Simulation summary

- V3Co2NiSi3 [P3m1], +1.6% uniaxial strain along [1-100]: PBEsol net spin moment 0.1 Bohr magnetons per atom
- TiNbCu4Al2 [P4/mmm]: PET-OMat-S (machine-learned potential) G$_{H}$ 47.37 GPa, VRH-averaged elastic modulus E 127.8 GPa, second-order elastic constant C$_{11}$ 229.2 GPa, second-order elastic constant C$_{12}$ 64.48 GPa, second-order elastic constant C$_{13}$ 128.5 GPa, second-order elastic constant C$_{33}$ 168.9 GPa
- monoclinic Rb$_{2}$Ag$_{4}$Co$_{2}$O$_{5}$ [P2$_{1}$/c, No. 14]: r2SCAN largest atomic spin magnetic moment 2.490 Bohr magnetons
- tetragonal MoFeGa [I4mm, No. 107], uniaxial [001] strain of +1.2%: SevenNet-0 (machine-learned potential) (remark: doubtful: it relaxed to a cell whose proportions differ from the given one's by over 8%) E$_{strained}$ − E$_{unstrained}$ 0.440 meV atom⁻¹, applied uniaxial stress (σ > 0 for tension) 0.862 GPa
- trigonal In$_{2}$AlAsSb$_{2}$ [P3m1, No. 156], biaxial ε$_{∥}$ = +0.8%, (0001) plane: PBE average volume per atom 32 Å3/atom
- rhombohedral PbAl$_{2}$SnO$_{6}$ [R3, No. 146]: MACE-MPA-0 (machine-learned potential) E$_{form}$ -2.2 eV/atom
- rhombohedral Sb$_{3}$InS$_{3}$Se$_{3}$ [R3m, No. 160]: PET-OMAD-S+D3(BJ) (machine-learned potential) average volume per atom 23 Å3/atom
- tetragonal ordered Hg$_{0.5}$Zn$_{0.5}$Te [P$\bar{4}$m2, No. 115]: PET-OMat-S (machine-learned potential) E$_{form}$ -0.3 eV/atom
- hexagonal BN [P$\bar{6}$m2, No. 187]: LDA lowest optical-branch frequency at the BZ center (negative for an imaginary mode) 54.04 cm-1
- high-temperature clinoenstatite (MgSiO3) [C2/c], +1% uniaxial strain along [100]: rigid-ion Morse (force field) E$_{strained}$ − E$_{unstrained}$ 0.414 meV atom⁻¹, applied uniaxial stress (σ > 0 for tension) 1.171 GPa
- W2MoO9 [Cmmm], +1.2% uniaxial strain along [010]: PBEsol (remark: doubtful: the gap is so narrow that the bands may be inverted) hole effective mass (harmonic mean over directions) 1.850 m0
- tetragonal TiTaC$_{2}$ [P4/mmm, No. 123]: PBEsol bulk modulus K 309 GPa
- zincblende ScN: MACE-MPA-0 (machine-learned potential) θ$_{D}$ from the mean sound velocity 478.9 K; vs expt.: ScN (Fm-3m): Debye temperature = 721 K
- ordered Sb$_{2}$S$_{1.5}$Se$_{0.5}$Te, 2D sheet, uniaxial strain of +2% parallel to the shortest primitive vector: HSE06 (remark: doubtful) electron affinity (EA) 4.5 eV
- rocksalt MgO, uniaxial [111] strain of -0.8%: LDA E$_{strained}$ − E$_{unstrained}$ 0.741 meV atom⁻¹, applied uniaxial stress (σ > 0 for tension) -2.898 GPa
- cubic VO [Pm$\bar{3}$m, No. 221], in the NbO lattice: r2SCAN mean distance to the closest neighbouring atom 2.109 Å, V-site bond length averaged over the 4 nearest neighbours 2.109 Å
- trigonal BeZnO$_{2}$ [P3m1, No. 156], biaxial ε$_{∥}$ = +1.5%, (0001) plane: PBE lowest optical-branch frequency at the BZ center (negative for an imaginary mode) 179.0 cm-1, direction-averaged optical dielectric constant 3.826, long-wavelength refractive index n$_{∞}$ averaged over polarisation directions 1.956, optical birefringence (extraordinary minus ordinary) 0.038
- orthorhombic RuCo$_{2}$Si$_{6}$ [Immm, No. 71]: PET-OMat-S (machine-learned potential) (remark: without LO-TO splitting) maximum zone-center phonon frequency (no LO-TO splitting) 358 cm-1
- tetragonal CaTi$_{2}$Sn$_{2}$ [P4/nmm, No. 129]: PBEsol average volume per atom 24 Å3/atom
- MgZnO2 [P3m1]: PBEsol+U G$_{H}$ 46.56 GPa, VRH-averaged elastic modulus E 125.2 GPa, energy per atom referenced to the Pmn21 structure 0.97 meV atom⁻¹
- Hf2ZrSe3Te3 [P3m1], +1% biaxial strain in the (0001) plane, other dimensions held: PBE+D3(BJ) density of electronic states g(E) within roughly 0.2 eV on either side of the Fermi level 0.207 states/eV per atom, E$_{strained}$ − E$_{unstrained}$ 1.788 meV atom⁻¹, half-trace of the in-plane stress tensor (compression negative) 1.077 GPa
- NbSi7C4Ge4 [P3m1]: LAK density of electronic states g(E) within roughly 0.4 eV on either side of the Fermi level 0.262 states/eV per atom
- orthorhombic Fe$_{2}$Co$_{2}$PtNi$_{7}$ [Pmm2, No. 25]: EAM (force field) G$_{H}$ 66.43 GPa, VRH-averaged elastic modulus E 177.0 GPa
- tetragonal ordered Mg$_{0.5}$Zn$_{0.5}$Te [P$\bar{4}$m2, No. 115]: PBEsol a 4.402 Å, unit-cell parameter c 6.319 Å, density 4.676 g cm⁻³, mean distance to the closest neighbouring atom 2.680 Å